Simulation summary

TM gives MgPb4Se4Te (space group I4/m, #87) a calculated lowest direct bandgap of 1.124 eV. EAM (force field) gives AlW2 (space group P-3m1, #164) a lowest ω_opt(Γ) (< 0 if imaginary) of 118.5 cm-1.